Calculated properties

DD-r2SCAN predicts that a substitutional aluminum impurity at the silicon site paired with the hydrogen interstitial in low quartz (SiO₂) (net spin 1 μB at charge +1 and 0 μB at charge 0) has a mass-weighted structural difference ΔQ = (Σ m_i ΔR_i²)^½ between charge states +1 and 0 of 1.99 amu^½ Å and a maximum ionic displacement between the +1 and 0 charge states of 0.17 angstrom.